Simulation summary

At the AM05 level, Sr2SnZrS2O4 [No. 87] shows a ΔEf of -2.24 eV/atom. According to MACE-MPA-0 (machine-learned potential), CrMn5GaGe [No. 38] (remark: doubtful: it relaxed to a cell whose proportions differ from the given one's by over 8%) has a ΔEf of -0.08 eV/atom. According to DFT-PBEsol, kalsilite (KAlSiO4) [P63] has a ΔEf of -2.86 eV/atom. Experimentally, KAlSiO4 (P63) has a formation enthalpy of -2114.5 kJ/mol (kalsilite, 298 K). At the SevenNet-l3i5 (machine-learned potential) level, ScB7P8 [Imm2] (remark: doubtful: it includes the strain energy of another functional's geometry) shows a ΔEf of 0.24 eV/atom. According to PET-OMat-S (machine-learned potential), TiSnS4 [No. 65] has a ΔEf of -0.68 eV/atom. According to MACE-MPA-0 (machine-learned potential), CdZn2OTe2 [Cm] has a ΔEf of -0.65 eV/atom. At the DFT-PBE level, BaPbTi2O6 [P4/mmm] shows a ΔEf of -2.68 eV/atom. According to DFT-PBE, MnFeNi2 [No. 99] has a ΔEf of 0.04 eV/atom. According to SevenNet-l3i5 (machine-learned potential), Cs2Nb2I3Br3 [No. 38] has a ΔEf of -1.06 eV/atom. According to DFT-PBEsol, Ni3Au3Sn2 [No. 25] has a ΔEf of -0.04 eV/atom. At the PET-MAD-S 1.6+D3(BJ) (machine-learned potential) level, NaAsF4 [No. 166] shows a ΔEf of -2.32 eV/atom. According to MACE-MPA-0 (machine-learned potential), NaBiZr2O6 [No. 38] has a ΔEf of -2.68 eV/atom. At the DFT (LDA) level, a sheet of WMoSe4 (remark: doubtful: it includes the strain energy of another functional's geometry) shows a ΔEf of -0.63 eV/atom. According to DFT (LDA), Pb2SiGeO8 [No. 6] (remark: doubtful: it includes the strain energy of another functional's geometry) has a ΔEf of -1.73 eV/atom. At the DFT-PBE level, SnO2 [No. 180] shows a ΔEf of -1.26 eV/atom. Measurements on SnO2 (tetragonal, P42/mnm) find a formation enthalpy of -577.6 kJ/mol (298.15 K). At the PW91 level, SnSi2CGe2 [No. 156] (remark: doubtful: it includes the strain energy of another functional's geometry) shows a ΔEf of 0.55 eV/atom. At the DFT-PBE level, TcMn2Ga2Al10 [Cm] shows a ΔEf of -0.22 eV/atom. At the AM05 level, Zr2TaNb2N5 [R3m] (remark: doubtful: it includes the strain energy of another functional's geometry) shows a ΔEf of -1.39 eV/atom. At the DFT (LDA) level, GeZr2O6 [No. 5] (remark: doubtful: it includes the strain energy of another functional's geometry) shows a ΔEf of -2.88 eV/atom. According to PET-OMat-S (machine-learned potential), Cs2SiCl3I3 [No. 160] has a ΔEf of -1.33 eV/atom. At the DFT (LDA) level, YNi4Al8 [No. 139] (remark: doubtful: it includes the strain energy of another functional's geometry) shows a ΔEf of -0.61 eV/atom. According to MACE-MPA-0 (machine-learned potential), SnGeSi14 [P-42m] has a ΔEf of 0.04 eV/atom. According to rSCAN, ordered Hf0.5Zr0.5N [No. 43] (remark: doubtful: it includes the strain energy of another functional's geometry) has a ΔEf of -1.97 eV/atom. According to DFT-PBEsol, Ti6ZnAlC2 [No. 123] has a ΔEf of -0.60 eV/atom. According to DFT (LDA), ordered Sn0.75Ge0.25O [No. 8] (remark: doubtful: it includes the strain energy of another functional's geometry) has a ΔEf of -1.35 eV/atom. At the DFT-PBE level, WVP2Cl2 [No. 187] (remark: doubtful: it includes the strain energy of another functional's geometry) shows a ΔEf of -0.01 eV/atom. At the PET-OMAD-S (machine-learned potential) level, ordered In0.5Ga0.5S [No. 140] (input structure in space group I4/mcm) (remark: doubtful: it includes the strain energy of another functional's geometry) shows a ΔEf of -0.55 eV/atom. According to DFT (LDA), HfPtSiP [P4/nmm] (remark: doubtful: it includes the strain energy of another functional's geometry) has a ΔEf of -0.70 eV/atom. According to TPSS, Zn5SeTe4 [Imm2] (remark: doubtful: it includes the strain energy of another functional's geometry) has a ΔEf of -0.45 eV/atom. According to rSCAN, Cd7S5Se2 [No. 160] (remark: doubtful: it includes the strain energy of another functional's geometry) has a ΔEf of -0.77 eV/atom. At the PBEsol+D3(BJ) level, AgAuTe [Cmcm] (remark: doubtful: it includes the strain energy of another functional's geometry) shows a ΔEf of 0.16 eV/atom. According to PET-OMat-S (machine-learned potential), AuAg5Cl6 [No. 146] has a ΔEf of -0.50 eV/atom.